DFT results

## Sc2PtSn (space group P21/m)
DFT-HSE06 results
remark: doubtful: it includes the strain energy of another functional's geometry
E_f: -1.12 eV/atom